MACE-MPA-0 (machine-learned potential) run on Co1 Ni1 O2 [No. 166], +1.2% biaxial strain in the (0001) plane finished: mean atomic volume = 10.7 Å^3/atom